Calculated properties

At the HISS level, the (101) surface plane of Au4CaSc [P4/mmm] (13.3 Å thin film) shows a mean density of states in a window of roughly ±0.2 eV centred on EF of 0.399 states/eV per atom.
At the MACE-MPA-0 (machine-learned potential) level, the (010) surface plane of C5OZr6 [C2/m] (14.8 Å thin film) shows a γ_surf of 3.41 J/m2.
According to r2SCAN, the (0001) surface plane of hexagonal N3U2 (17.0 Å thin film) has a γ_surf of 1.25 J/m2.
According to r2SCAN+D3(BJ), O5V2 [P2_1/c] has an enthalpy of formation of -2.41 eV per atom. In experiments on O5V2 (Pmmn), the formation enthalpy is -373 kcal/mol, or -2.311 eV/atom (298 K).
At the HSE06 level, CaHf2Sb4Sr [P2/m] shows a computed band gap of 0.00 eV.
According to MS2, the (010) surface plane of Br3LiSn [P2_1/m] (8.6 Å thin film) (remark: doubtful: it includes the strain energy of another functional's geometry) has a γ_surf of 0.11 J/m2.
At the PBEsol level, As7GaIn6 [R3m] shows an elastic stiffness constant C33 of 106.6 GPa, an elastic stiffness constant C44 of 24.28 GPa, a VRH Poisson's ratio of 0.293 and a theoretical Vickers hardness (Hv, empirical model) of 4.110 GPa.
At the r2SCAN+D3(BJ) level, the (100) surface of SrO3 [Aea2] (8.8 Å film) shows an ionization energy of 4.26 eV.
According to r2SCAN, a substitutional barium impurity at the strontium site in AgCu3Sb4Sr2 [C222] (1 out of 6) (remark: doubtful: it includes the strain energy of another functional's geometry) has a substitutional energy of -0.21 eV.
At the PBEsol level, the (311) surface of IrSn2 [Fm-3m] (7.7 Å film) shows a γ_surf of 1.30 J/m2.
According to PBEsol, the (010) surface plane of BeMgSe2 [Cm] (7.7 Å thin film) has an electron affinity χ of 3.17 eV.
According to r2SCAN, a substitutional iron impurity at the platinum site in Al2NiPt [I-4m2] (1 out of 9) has a mean density of states in a window of roughly ±0.4 eV centred on EF of 0.289 states/eV per atom, a spin polarisation near the Fermi level of -15.82 %, a net magnetic moment of the simulation cell (spin only) of 2.494 μ_B and a max. atomic spin moment ms of 2.452 μ_B.
At the PBEsol level, ordered K0.25Li1.75O [P-43m] shows an enthalpy of formation of -1.56 eV per atom.
According to LDA, a two-dimensional (2D) nanosheet of InSSbSe2 [P3m1] (1-layer slab) has a hole effective mass mh* harmonically averaged over directions of 0.379 m0.
At the r2SCAN+rVV10 level, the (10-11) surface plane of CCr2Pd2 [R-3m] (9.6 Å thin film) (remark: doubtful: the run may have ended in a false, metastable or unconverged electronic or spin state) shows an E_vac − EF of 4.59 eV.
According to r2SCAN, the (010) surface of KH2N [P21212] (10.5 Å film) has an ionization energy of 3.12 eV.